| Formula | Space group | Case | Method | Result |
|---|---|---|---|---|
| TaTi2Ru | #123 | - | r²SCAN | product of resistivity and electron mean free path in the ab plane 6.778 10⁻¹⁶ Ω m²; ρ × λ parallel to the c axis 21.08 10⁻¹⁶ Ω m² |
| HfTi2Zn | P4/mmm | - | GGA-PBEsol | product of resistivity and electron mean free path in the ab plane 17.47 10⁻¹⁶ Ω m²; ρ × λ parallel to the c axis 16.71 10⁻¹⁶ Ω m²; isotropic Poisson ratio (VRH) 0.288; polycrystalline P-wave velocity 4.799 km s⁻¹; S-wave velocity of the polycrystalline material 2.618 km s⁻¹; θD^el 339.7 K |
| MgTaRh2 | #139 | - | r²SCAN | product of resistivity and electron mean free path in the ab plane 53.29 10⁻¹⁶ Ω m²; ρ × λ parallel to the c axis 6.080 10⁻¹⁶ Ω m² |
| MgScAuPt | #99 | on the lattice of MgScIrPt | r²SCAN | product of resistivity and electron mean free path in the ab plane 9.765 10⁻¹⁶ Ω m²; ρ × λ parallel to the c axis 7.805 10⁻¹⁶ Ω m² |
| Pd2CuZn | #99 | - | GGA-PBEsol | product of resistivity and electron mean free path in the ab plane 9.192 10⁻¹⁶ Ω m²; ρ × λ parallel to the c axis 11.60 10⁻¹⁶ Ω m² |
| SrAgO2 | P4/mmm | - | r²SCAN | product of resistivity and electron mean free path in the ab plane 14.49 10⁻¹⁶ Ω m²; ρ × λ parallel to the c axis 789.5 10⁻¹⁶ Ω m² |
| Ti3TaGe2 | #164 | - | GGA-PBEsol | product of resistivity and electron mean free path in the ab plane 26.02 10⁻¹⁶ Ω m²; ρ × λ parallel to the c axis 9.858 10⁻¹⁶ Ω m²; isotropic Poisson ratio (VRH) 0.307; polycrystalline P-wave velocity 5.451 km s⁻¹; S-wave velocity of the polycrystalline material 2.877 km s⁻¹; θD^el 384.2 K |
| Au | Fm-3m | -0.75% uniaxial strain along [111] | r²SCAN | product of resistivity and electron mean free path in the ab plane 8.464 10⁻¹⁶ Ω m²; ρ × λ parallel to the c axis 8.455 10⁻¹⁶ Ω m² |
| Hf2Nb2In | #139 | - | GGA-PBEsol | product of resistivity and electron mean free path in the ab plane 7.617 10⁻¹⁶ Ω m²; ρ × λ parallel to the c axis 43.66 10⁻¹⁶ Ω m²; isotropic Poisson ratio (VRH) 0.316; polycrystalline P-wave velocity 4.290 km s⁻¹; S-wave velocity of the polycrystalline material 2.226 km s⁻¹; θD^el 274.6 K |
| Nb4TaMo | #164 | - | GGA-PBEsol | product of resistivity and electron mean free path in the ab plane 5.584 10⁻¹⁶ Ω m²; ρ × λ parallel to the c axis 5.309 10⁻¹⁶ Ω m²; isotropic Poisson ratio (VRH) 0.406; polycrystalline P-wave velocity 4.916 km s⁻¹; S-wave velocity of the polycrystalline material 1.955 km s⁻¹; θD^el 255.9 K |
| RhPd | #123 | on the lattice of RhNi | GGA-PBEsol | product of resistivity and electron mean free path in the ab plane 3.567 10⁻¹⁶ Ω m²; ρ × λ parallel to the c axis 3.299 10⁻¹⁶ Ω m² |
| WMoGa | #107 | - | r²SCAN | product of resistivity and electron mean free path in the ab plane 9.938 10⁻¹⁶ Ω m²; ρ × λ parallel to the c axis 7.736 10⁻¹⁶ Ω m² |